Simulation summary

Crystal & Space group & System & Functional & Remark & Result \\
\hline
Al4SbAs3 & P-43m, #215 & Al_As× defect, simulation box of 32 atoms & PBEsol+D3(BJ) & doubtful: the moment doesn't fit the electron count, so bands are partly filled on this k-mesh & total spin moment ms of the cell 1.5 μB; maximum spin magnetic moment on a single atom 0.429 μB \\
FeB-type HfSi & Pnma & (100) surface, 6.8 Å film & DFT-PBE & doubtful: the k-mesh, or the interpolation on it, may be too coarse & mean density of states in a window of roughly ±0.2 eV centred on EF 0.470 states/eV per atom \\
TlSe-type InTlS2 (100) & - & 15.5 Å thick film & PET-OMAD-S (machine-learned potential) & - & specific surface energy 0.18 J/m² \\
manganese telluride MnTe2 & - & (001) thin film, ca. 8 Å thick, outermost manganese exchanged for chromium & DFT-PBE & - & theoretical E_gap 0.00 eV \\
MoWS2Se2 & Pm, #6 & - & PBE+D3(BJ) & doubtful & me* 0.57 m_e \\
Fe-Au compound FeAu7 & I4/mmm, #139 & Cu_Fe defect, site fraction 1/4 & DFT-PBEsol & - & mean density of states in a window of roughly ±0.4 eV centred on EF 0.601 states/eV per atom; electron spin polarization in an energy window around EF -19.78 %; total spin moment ms of the cell 3.088 μB; maximum spin magnetic moment on a single atom 3.128 μB \\
IrSbTe & Pca21 & (100) surface, 9.6 Å film & HSE06@PBE & doubtful: the step to a band edge, which was taken from another method's bands, may not hold here & electron affinity 4.55 eV \\
SnSi2Ge3 & P3m1, #156 & Ta_Sn defect, site fraction 1/4 & SevenNet-0 (machine-learned potential) & - & ΔE_sub 1.67 eV \\
wurtzite CdS & P63mc & Br substituting for S, 12.5% Br & DFT-PBE & - & a-axis length 4.266 Å; c-axis length 6.994 Å; mean distance between the dopant and its 4 nearest neighbours 2.890 Å; relative change in mean atomic volume 5.530 % \\
WZ AlAs & - & Vac_Al× defect, supercell of 72 atoms, under aluminum-rich conditions & DFT-PBE & doubtful: it includes the strain energy of another functional's geometry & formation enthalpy 3.67 eV \\
B20 CoSi & P213 & (001) surface, 8.8 Å film & DFT-PBEsol & - & average nearest-neighbor distance 2.288 Å; height difference between the highest and lowest nuclei in the film 7.276 Å; smallest interatomic separation 2.266 Å \\
Si4GeC3 & P-43m, #215 & - & DFT-r2SCAN & doubtful & mean density of states in a window of roughly ±0.4 eV centred on EF 0.086 states/eV per atom \\
Mg6P3Br2Cl & R32, #155 & - & DFT-PBEsol & - & atomic volume 23.6 Å3/atom \\
Pd3Mn3SiGe2 & P-62m, #189 & - & MACE-MPA-0 (machine-learned potential) & - & elastic modulus C44 67.91 GPa; maximum zone-centre vibrational frequency of the computational cell 338.3 cm-1; Poisson's ratio (Voigt–Reuss–Hill average) 0.314; longitudinal wave velocity of the polycrystalline aggregate 4.871 km s⁻¹; aggregate shear-wave velocity VS 2.535 km s⁻¹; Debye temperature from elastic constants 344.2 K \\
Ta-Mo compound Ta3Mo5 & Im-3m, #229 & - & r²SCAN+rVV10 & doubtful: it includes the strain energy of another functional's geometry & formation enthalpy -0.14 eV atom⁻¹ \\
GaBP2 & P3m1, #156 & S_P defect (next to 3 B and 1 Ga), +0.5% biaxial strain in the (0001) plane, 1/18 doping & DFT-PBEsol & doubtful: the moment doesn't fit the electron count, so bands are partly filled on this k-mesh & total spin moment ms of the cell 0.557 μB; maximum spin magnetic moment on a single atom 0.114 μB \\
zirconium titanium nitride ZrTiN2 & R-3m, #166 & Zr_Ti× defect, 28 atoms per supercell, pure elements as reference & DFT-PBEsol & - & formation enthalpy 0.11 eV \\
Si3CGe2 & Cm, #8 & N_C defect (site 2 of 2), site fraction 1/6 & rev-vdW-DF2 & - & mean density of states in a window of roughly ±0.4 eV centred on EF 0.091 states/eV per atom \\
Al5GaP2As4 & Cm & - & DFT-r2SCAN & - & directionally averaged hole effective mass (harmonic mean) 0.278 m_e \\
anti-bixbyite Be3P2 & - & Mg_Be defect, site fraction 1/24 & DFT-r2SCAN & - & a-axis length 10.27 Å; mean distance between the dopant and its 4 nearest neighbours 2.434 Å; relative change in mean atomic volume 2.251 % \\
potassium lithium tantalum oxide KLi4TaO5 & P-1, #2 & - & DFT-HSE06 & - & theoretical E_gap 6.22 eV \\
InGa5Se3Te2S & - & sheet & HSE06@PBE & - & theoretical E_gap 2.45 eV \\
3R-MoSSe & R3m & sheet, 4 layers & DFT-HSE06 & doubtful: the step to a band edge, which was taken from another method's bands, may not hold here & WF 3.50 eV \\
Pd-Au compound PdAu & R-3m, #166 & (11-20) facet, 8.6 Å thick film & DFT-PBE & - & WF 5.06 eV \\
In2AsP & P-4m2, #115 & - & MACE-MPA-0 (machine-learned potential) & - & VRH shear modulus G 24.39 GPa; Hill-averaged Young's modulus 64.56 GPa; enthalpy of mixing ΔH_mix from the F-43m end members InAs and InP 0.136 meV per atom; Poisson's ratio (Voigt–Reuss–Hill average) 0.323; longitudinal wave velocity of the polycrystalline aggregate 4.341 km s⁻¹; aggregate shear-wave velocity VS 2.218 km s⁻¹ \\
cadmium magnesium chloride CdMgCl4 & I-4, #82 & Au_Cd defect, site fraction 1/5 & DFT-PBEsol & - & relative change in mean atomic volume 4.692 % \\
marcasite-type FeSe2 (100) & - & 7.0 Å thick film & DFT-PBE & doubtful: it includes the strain energy of another functional's geometry & specific surface energy 1.72 J/m² \\
alpha-MoCl3 & C2/m, #12 & Mo_i× defect, simulation box of 32 atoms & HSE06@PBE & doubtful & theoretical largest gap near EF 0.930 eV \\
hafnium zirconium nitride HfZr3N4 & Pm-3m, #221 & - & DFT-r2SCAN & - & compression modulus 271 GPa \\
hafnium titanium gallium arsenide HfTiGa2As2 & C2, #5 & (100) facet, 4.4 Å thick film & DFT-PBE & doubtful & mean density of states in a window of roughly ±0.2 eV centred on EF 0.287 states/eV per atom \\
SiGeC2 & P-4m2, #115 & - & MACE-MPA-0+D3(BJ) (machine-learned potential) & - & VRH shear modulus G 131.7 GPa; Hill-averaged Young's modulus 322.6 GPa; enthalpy of mixing ΔH_mix from the F-43m end members SiC and GeC 17.40 meV per atom; Poisson's ratio (Voigt–Reuss–Hill average) 0.225; longitudinal wave velocity of the polycrystalline aggregate 8.957 km s⁻¹; aggregate shear-wave velocity VS 5.335 km s⁻¹ \\
cadmium mercury magnesium selenide Cd3HgMgSe5 & Cm, #8 & - & PET-OMat-S (machine-learned potential) & - & VRH shear modulus G 15.24 GPa; Hill-averaged Young's modulus 40.98 GPa; maximum zone-centre vibrational frequency of the computational cell 267.1 cm-1; Poisson's ratio (Voigt–Reuss–Hill average) 0.345; longitudinal wave velocity of the polycrystalline aggregate 3.452 km s⁻¹; aggregate shear-wave velocity VS 1.681 km s⁻¹ \\